DFT results

1. PtLi2P [F-43m, no. 216]: r2SCAN cell volume per atom 12 A^3/atom
2. elpasolite CoKCs2F6: r2SCAN+rVV10 cell volume per atom 17 A^3/atom